Calculated properties

(2×2) oxygen-covered Ru(0001) surface (¼ ML in threefold hcp sites), reaction MoO2Cl2 → MoO2Cl* + Cl* at a full inhibitor layer of (dimethylamino)trimethylsilane (bound by SiMe3(NMe2) → SiC3H9* + C2H6N*; 1.1 per nm²), 1.76 nm² cell by r2SCAN+rVV10 (remark: not checked against measurements) -> reaction energy from the separated reactants to the adsorbed products -2.94 eV